Computed values

Q: What does transition-state theory on r²SCAN+rVV10 (no better than guessing on published processes) give for the initial uptake of (1,3-cyclohexadiene)(p-cymene)ruthenium after the inhibitor acetic acid (100 Pa; a full layer wherever it stays) on pristine Ru(0001) against a methylated amorphous SiO2 model of SiOCH bearing 2.8 Si-CH3 and 1.4 OH groups per nm² (p_precursor = 10 Pa) (remark: this method missed its lab check on sticking probabilities; first steps on ideal surfaces, not a film's selectivity; one patch of a glass that a learned potential made; the slab may have a lower form; this approach missed its lab check on selectivity; uptake on Ru(0001) is rough; uptake on SiOCH is rough)?
A: The log10(R_Ru(0001)/R_SiOCH) for uptake at 150 °C is -17.1 and the log10(R_Ru(0001)/R_SiOCH) for uptake at 250 °C is -13.0.